Computed values

With HISS, we obtain for interstitial H near the pseudomorphic Al0.5Ga0.5N/GaN(0001) interface (6.3 Å deep on the Al0.5Ga0.5N side of interface 1 with Ga-polar (0001) GaN, q = +1: 1 Ga + 1 N neighbours, q = -1: 2 Al + 1 Ga neighbours) (remark: one site in one model; a metastable level in HSE06; the H stays a proton, with its electrons on the stack's own atoms; its depth differs with its charge; the same calculation in HSE06 missed its lab check) a transition level above valence band of GaN (0/-1) of 2.38 eV. With r2SCAN+rVV10, we obtain for the etch step *In + *OH + HF(g) → *In-F + H2O(g) (HF turning OH into H2O) on hydroxylated bixbyite In2O3(111), with 3.4 bridging OH per nm² (1.78 nm² cell) (remark: not checked against measurements; a higher saddle may lie on the way; includes a rearrangement after desorption; no saddle was found; the barrier from the intact adsorbed state is unknown) an overall barrier (largest rise from any state to a later one, desorption included) of 0.92 eV. Calculations on the aqueous cleavage of the Si-N bond of Si(OSi(OH)3)(OH)2-NHSiH3 (a cluster model of nitride with silica on it) by HO2⁻ (keeping its O-O bond) (extra explicit waters: 3, etchant: 1 M, mechanism: associative, path: alternative to the lowest found) with ωB97M-V/C-PCM//B3LYP-D4 (remark: this method missed its lab check; ωB97M-V's Si-N barriers are far below those from measured etch rates) yield a Gibbs energy barrier at 25 °C (largest rise from the reactants or any minimum reached first) of 58.2 kJ/mol. Calculations on the reaction Ti(N(CH3)2)2Cl2* → Ti(N(CH3)2)Cl2* + N(CH3)2* on Al-terminated γ-TiAl(110) precovered with 6.6 H per nm² (slab area 1.37 × 10⁻¹⁴ cm² per cell) with harmonic transition-state theory on r2SCAN+rVV10//rev-vdW-DF2 (remark: the same calculation in rev-vdW-DF2 missed its lab check on clean surfaces' barriers; the energy of spin polarization is rev-vdW-DF2's; counts from the reactant's rearranged layer; the slab's lower magnetic state isn't used; may be too fast, as any rise to the separated fragments isn't counted) yield a log10 of the reaction probability per collision from the gas (300 °C, if the layer doesn't block it) of 0.0.